{"formula": "orthorhombic Er2 O4 Sr1", "sg": "#62", "xc": "r²SCAN", "elongation of the equilibrium morphology": 1.06, "Wulff shape flatness": 1.14, "relative area of the most exposed facet family in the Wulff construction [%]": 26, "average surface energy of the equilibrium crystal shape [J/m²]": 1.31, "E_f of a 5 nm nanoparticle [eV per atom]": -3.557, "sphericity of the equilibrium crystal shape": 0.937}
{"formula": "tetragonal Mo1 O4 Sn1", "sg": "#109", "xc": "r²SCAN", "elongation of the equilibrium morphology": 1.02, "Wulff shape flatness": 1, "relative area of the most exposed facet family in the Wulff construction [%]": 62, "average surface energy of the equilibrium crystal shape [J/m²]": 0.865, "E_f of a 5 nm nanoparticle [eV per atom]": -1.833}
{"formula": "CrB-type HfNi", "xc": "r²SCAN", "elongation of the equilibrium morphology": 1.09, "Wulff shape flatness": 1.012, "relative area of the most exposed facet family in the Wulff construction [%]": 40, "average surface energy of the equilibrium crystal shape [J/m²]": 2.04, "E_f of a 5 nm nanoparticle [eV per atom]": -0.239, "sphericity of the equilibrium crystal shape": 0.93}
{"formula": "Mn3Co3Ga2", "sg": "Pmmm", "xc": "r²SCAN", "elongation of the equilibrium morphology": 1.02, "Wulff shape flatness": 1.05, "average surface energy of the equilibrium crystal shape [J/m²]": 1.757, "E_f of a 5 nm nanoparticle [eV per atom]": -0.028, "sphericity of the equilibrium crystal shape": 0.93}
{"formula": "Sr2YOsO6", "sg": "P21/c", "xc": "r²SCAN", "elongation of the equilibrium morphology": 1.06, "Wulff shape flatness": 1.05, "relative area of the most exposed facet family in the Wulff construction [%]": 31, "average surface energy of the equilibrium crystal shape [J/m²]": 1.358, "E_f of a 5 nm nanoparticle [eV per atom]": -2.600, "sphericity of the equilibrium crystal shape": 0.92}
{"formula": "tetragonal Cu4 P8 Si1", "sg": "#88", "xc": "r²SCAN+rVV10", "elongation of the equilibrium morphology": 1, "Wulff shape flatness": 1.04, "relative area of the most exposed facet family in the Wulff construction [%]": 29, "average surface energy of the equilibrium crystal shape [J/m²]": 1.04, "E_f of a 5 nm nanoparticle [eV per atom]": -0.051, "sphericity of the equilibrium crystal shape": 0.957}
{"formula": "ThGa2", "sg": "P6/mmm", "xc": "r²SCAN", "elongation of the equilibrium morphology": 1, "Wulff shape flatness": 1.04, "average surface energy of the equilibrium crystal shape [J/m²]": 1.23, "E_f of a 5 nm nanoparticle [eV per atom]": -0.511, "sphericity of the equilibrium crystal shape": 0.91, "A({0001})/A_total from the Wulff construction [%]": 0.1}
{"formula": "tetragonal As2 Ni1 U1", "sg": "#129", "xc": "r²SCAN", "elongation of the equilibrium morphology": 1, "Wulff shape flatness": 1.1, "average surface energy of the equilibrium crystal shape [J/m²]": 1.138, "E_f of a 5 nm nanoparticle [eV per atom]": -0.606, "sphericity of the equilibrium crystal shape": 0.95}
{"formula": "orthorhombic Ga3 Ir4 Th2", "sg": "#64", "xc": "r²SCAN", "elongation of the equilibrium morphology": 1.1, "Wulff shape flatness": 1.03, "relative area of the most exposed facet family in the Wulff construction [%]": 25, "average surface energy of the equilibrium crystal shape [J/m²]": 1.573, "E_f of a 5 nm nanoparticle [eV per atom]": -0.655, "sphericity of the equilibrium crystal shape": 0.97}
{"formula": "rock-salt TaC", "xc": "r²SCAN", "elongation of the equilibrium morphology": 1, "Wulff shape flatness": 1, "relative area of the most exposed facet family in the Wulff construction [%]": 100, "average surface energy of the equilibrium crystal shape [J/m²]": 1.68, "E_f of a 5 nm nanoparticle [eV per atom]": -0.514, "observed": "TaC (phase not stated): mean surface energy 1.29 J/m² (1373 K)"}
{"formula": "hexagonal Bi1 Hg1 Pt2", "sg": "#187", "xc": "r²SCAN+rVV10", "elongation of the equilibrium morphology": 1.38, "Wulff shape flatness": 1, "relative area of the most exposed facet family in the Wulff construction [%]": 37, "average surface energy of the equilibrium crystal shape [J/m²]": 1.136, "E_f of a 5 nm nanoparticle [eV per atom]": 0.027, "sphericity of the equilibrium crystal shape": 0.95}
{"formula": "tetragonal Hf1 O4 Sr2", "sg": "#138", "xc": "r²SCAN", "elongation of the equilibrium morphology": 1, "Wulff shape flatness": 1.15, "relative area of the most exposed facet family in the Wulff construction [%]": 34, "average surface energy of the equilibrium crystal shape [J/m²]": 1.05, "E_f of a 5 nm nanoparticle [eV per atom]": -3.312, "sphericity of the equilibrium crystal shape": 0.89}
{"formula": "cubic Al1 Ni6 Sc12", "sg": "#204", "xc": "r²SCAN+rVV10", "elongation of the equilibrium morphology": 1, "Wulff shape flatness": 1, "average surface energy of the equilibrium crystal shape [J/m²]": 1.62, "E_f of a 5 nm nanoparticle [eV per atom]": -0.114, "sphericity of the equilibrium crystal shape": 0.98, "A({100})/A_total from the Wulff construction [%]": 16.5}
{"formula": "triclinic N8 Zr7", "sg": "#2", "xc": "r²SCAN", "elongation of the equilibrium morphology": 1.01, "Wulff shape flatness": 1.04, "relative area of the most exposed facet family in the Wulff construction [%]": 30, "average surface energy of the equilibrium crystal shape [J/m²]": 1.475, "E_f of a 5 nm nanoparticle [eV per atom]": -1.716, "sphericity of the equilibrium crystal shape": 0.83}
{"formula": "La4Al2O", "sg": "I4/mmm", "xc": "r²SCAN", "elongation of the equilibrium morphology": 1, "Wulff shape flatness": 1.25, "relative area of the most exposed facet family in the Wulff construction [%]": 27, "average surface energy of the equilibrium crystal shape [J/m²]": 0.77, "E_f of a 5 nm nanoparticle [eV per atom]": -0.872, "sphericity of the equilibrium crystal shape": 0.95}
{"formula": "hexagonal Ba1 Cu1 Sb1", "sg": "#194", "xc": "r²SCAN+rVV10", "elongation of the equilibrium morphology": 1.07, "Wulff shape flatness": 1, "relative area of the most exposed facet family in the Wulff construction [%]": 40, "average surface energy of the equilibrium crystal shape [J/m²]": 0.778, "E_f of a 5 nm nanoparticle [eV per atom]": -0.662, "sphericity of the equilibrium crystal shape": 0.95}
{"formula": "monoclinic C5 Nb1 Ti5", "sg": "#12", "xc": "r²SCAN", "elongation of the equilibrium morphology": 1.07, "Wulff shape flatness": 1.08, "relative area of the most exposed facet family in the Wulff construction [%]": 36, "average surface energy of the equilibrium crystal shape [J/m²]": 1.87, "E_f of a 5 nm nanoparticle [eV per atom]": -0.709, "sphericity of the equilibrium crystal shape": 0.80}
{"formula": "SmRhH3", "sg": "Cmcm", "xc": "r²SCAN", "remark": "with most of the surface rearranged", "elongation of the equilibrium morphology": 1.04, "Wulff shape flatness": 1.389, "relative area of the most exposed facet family in the Wulff construction [%]": 38, "average surface energy of the equilibrium crystal shape [J/m²]": 0.88, "E_f of a 5 nm nanoparticle [eV per atom]": -0.597, "sphericity of the equilibrium crystal shape": 0.87}
{"formula": "tetragonal N4 Zn1 Zr8", "sg": "#87", "xc": "r²SCAN+rVV10", "elongation of the equilibrium morphology": 1.07, "Wulff shape flatness": 1, "relative area of the most exposed facet family in the Wulff construction [%]": 40.1, "average surface energy of the equilibrium crystal shape [J/m²]": 2.07, "E_f of a 5 nm nanoparticle [eV per atom]": -1.034, "sphericity of the equilibrium crystal shape": 0.95}
{"formula": "monoclinic N4 Sc1 Zr5", "sg": "#12", "xc": "r²SCAN", "elongation of the equilibrium morphology": 1.01, "Wulff shape flatness": 1.03, "relative area of the most exposed facet family in the Wulff construction [%]": 59, "average surface energy of the equilibrium crystal shape [J/m²]": 1.595, "E_f of a 5 nm nanoparticle [eV per atom]": -1.396, "sphericity of the equilibrium crystal shape": 0.83}
{"formula": "rhombohedral Ba1 F6 Ti1", "sg": "#166", "xc": "r²SCAN", "elongation of the equilibrium morphology": 1.56, "Wulff shape flatness": 1, "relative area of the most exposed facet family in the Wulff construction [%]": 68, "average surface energy of the equilibrium crystal shape [J/m²]": 0.32, "E_f of a 5 nm nanoparticle [eV per atom]": -3.934, "sphericity of the equilibrium crystal shape": 0.88}
{"formula": "CuPSe", "sg": "Pnma", "xc": "r²SCAN", "elongation of the equilibrium morphology": 1.01, "Wulff shape flatness": 1.197, "relative area of the most exposed facet family in the Wulff construction [%]": 46, "average surface energy of the equilibrium crystal shape [J/m²]": 0.39, "E_f of a 5 nm nanoparticle [eV per atom]": -0.121, "sphericity of the equilibrium crystal shape": 0.88}
{"formula": "hexagonal Ga1 N3 Ti4", "sg": "#194", "xc": "r²SCAN", "elongation of the equilibrium morphology": 1.3, "Wulff shape flatness": 1, "relative area of the most exposed facet family in the Wulff construction [%]": 28.9, "average surface energy of the equilibrium crystal shape [J/m²]": 2.19, "E_f of a 5 nm nanoparticle [eV per atom]": -1.458, "sphericity of the equilibrium crystal shape": 0.94}
{"formula": "orthorhombic Gd1 Ge3 Ni1", "sg": "#65", "xc": "r²SCAN", "elongation of the equilibrium morphology": 1.32, "Wulff shape flatness": 1.04, "average surface energy of the equilibrium crystal shape [J/m²]": 1.178, "E_f of a 5 nm nanoparticle [eV per atom]": -0.422, "sphericity of the equilibrium crystal shape": 0.92}
{"formula": "Co3Ir2", "sg": "C2/m", "xc": "r²SCAN", "elongation of the equilibrium morphology": 1.04, "Wulff shape flatness": 1.03, "average surface energy of the equilibrium crystal shape [J/m²]": 2.239, "E_f of a 5 nm nanoparticle [eV per atom]": 0.295, "sphericity of the equilibrium crystal shape": 0.92}
{"formula": "orthorhombic Ge3 Y1", "sg": "#63", "xc": "r²SCAN", "elongation of the equilibrium morphology": 1.05, "Wulff shape flatness": 1.09, "relative area of the most exposed facet family in the Wulff construction [%]": 26, "average surface energy of the equilibrium crystal shape [J/m²]": 0.93, "E_f of a 5 nm nanoparticle [eV per atom]": -0.324, "sphericity of the equilibrium crystal shape": 0.96}
{"formula": "orthorhombic Sb1 Sc1 Zr2", "sg": "#63", "xc": "r²SCAN+rVV10", "elongation of the equilibrium morphology": 1.01, "Wulff shape flatness": 1.36, "relative area of the most exposed facet family in the Wulff construction [%]": 40, "average surface energy of the equilibrium crystal shape [J/m²]": 1.428, "E_f of a 5 nm nanoparticle [eV per atom]": -0.370, "sphericity of the equilibrium crystal shape": 0.91}
{"formula": "orthorhombic Ba1 O6 Te2", "sg": "#63", "xc": "r²SCAN", "elongation of the equilibrium morphology": 1.23, "Wulff shape flatness": 1.163, "relative area of the most exposed facet family in the Wulff construction [%]": 39, "average surface energy of the equilibrium crystal shape [J/m²]": 0.71, "E_f of a 5 nm nanoparticle [eV per atom]": -1.595, "sphericity of the equilibrium crystal shape": 0.92}
{"formula": "Dy2PtSi3", "sg": "Fmmm", "xc": "r²SCAN", "elongation of the equilibrium morphology": 1.09, "Wulff shape flatness": 1.05, "average surface energy of the equilibrium crystal shape [J/m²]": 1.29, "E_f of a 5 nm nanoparticle [eV per atom]": -0.894, "sphericity of the equilibrium crystal shape": 0.90}
{"formula": "orthorhombic Al2 B2 Sc3", "sg": "#65", "xc": "r²SCAN", "elongation of the equilibrium morphology": 1.02, "Wulff shape flatness": 1.18, "relative area of the most exposed facet family in the Wulff construction [%]": 25, "average surface energy of the equilibrium crystal shape [J/m²]": 1.80, "E_f of a 5 nm nanoparticle [eV per atom]": -0.419, "sphericity of the equilibrium crystal shape": 0.94}
{"formula": "C15 NbCo2", "sg": "#227", "xc": "r²SCAN", "elongation of the equilibrium morphology": 1, "Wulff shape flatness": 1, "average surface energy of the equilibrium crystal shape [J/m²]": 2.74, "E_f of a 5 nm nanoparticle [eV per atom]": 0.202, "sphericity of the equilibrium crystal shape": 0.98}
{"formula": "Ag2HgSiSe4", "sg": "I-42m", "xc": "r²SCAN+rVV10", "elongation of the equilibrium morphology": 1, "Wulff shape flatness": 1.12, "average surface energy of the equilibrium crystal shape [J/m²]": 0.372, "E_f of a 5 nm nanoparticle [eV per atom]": -0.208, "sphericity of the equilibrium crystal shape": 0.91}